Simulation summary

When V4SiTe8 (F-43m, No. 216) is calculated with PET-OMat-S (machine-learned potential), the average volume per atom is 26 Å3/atom.
We ran GGA-PBEsol on Sc3S4 (C2/m, No. 12) and found that its average volume per atom is 19 Å3/atom.
We ran LAK on K2Sb2SSe3 (P1) and found that its average volume per atom is 33 Å3/atom.
We ran GGA-PBEsol on Ti3O4 (I4/mmm) and found that its average volume per atom is 10 Å3/atom.
When ZrSnTe (P4/nmm, No. 129) is calculated with AM05, the average volume per atom is 24 Å3/atom.
We ran DFT-LDA on CsRbPb2Cl6 (Pmn21, No. 31) and found that its average volume per atom is 29 Å3/atom.
When Ca2Mg4PdPt3 (Amm2, No. 38) is calculated with r²SCAN, the average volume per atom is 21 Å3/atom.
When Cs2WO2S2 (C2/c) (-0.75% biaxial strain in the (001) plane) is calculated with r2SCAN+rVV10+SOC, the average volume per atom is 27 Å3/atom.